Calculated properties

CHGNet 0.3.0 (machine-learned potential) run on Sr2SiMnO6 (P-3m1) (remark: not the ground state) finished: atomic volume = 12 Å3/atom